First-principles data

quartz (SiO2) (space group P3_221, no. 154), substitutional Te on the O site (TeO), charge +1, spin 1/2, about C1 symmetry, nucleus: Si with 3 O at 1.59 to 1.60 Å and 1 Te at 2.47 Å, 2.47 Å from the atom with the most spin, mean of 2 alike; PBEsol on HSE06 geometries (remark: the isotropic part lacks core polarization); isotropic ²⁹Si hyperfine coupling a: 22.2 MHz; axial ²⁹Si hyperfine coupling b (A∥ = a + 2b): 0.85 MHz
beta-Si3N4 (space group P6_3/m, no. 176), substitutional Cd on the Si site (CdSi), charge -1, spin 1/2, about Cs symmetry, nucleus: Si with 4 N at 1.72 to 1.73 Å, 1.73 Å from the atom with the most spin, the higher in isotropic coupling's size of 2 such; r2SCAN on HSE06 geometries (remark: the isotropic part lacks core polarization); isotropic ²⁹Si hyperfine coupling a: 28.9 MHz; axial ²⁹Si hyperfine coupling b (A∥ = a + 2b): 0.11 MHz
4H-SiC (space group P6_3mc, no. 186), O–Ti defect pair (O_i–Ti_Si), 4H polytype, charge -1, spin 1/2, on the quasi-cubic site of Si, about Cs symmetry, nucleus: Si with 4 C at 1.84 to 1.92 Å, 2.96 Å from the atom with the most spin; PBEsol on HSE06 geometries (remark: this charge is never the stable one; sensitive to the k-mesh; rough, as it's sensitive to the k-mesh; the isotropic part lacks core polarization); isotropic ²⁹Si hyperfine coupling a: 2.46 MHz; axial ²⁹Si hyperfine coupling b (A∥ = a + 2b): -2.43 MHz
wurtzite AlN, Ti–Si defect pair (TiAl–SiAl), charge 0, spin 1, about C1 symmetry, nucleus: Si with 4 N at 1.72 to 1.79 Å, part of the defect, 3.17 Å from the atom with the most spin; r2SCAN on HSE06 geometries (remark: the isotropic part lacks core polarization); isotropic ²⁹Si hyperfine coupling a: -23.0 MHz; axial ²⁹Si hyperfine coupling b (A∥ = a + 2b): -0.66 MHz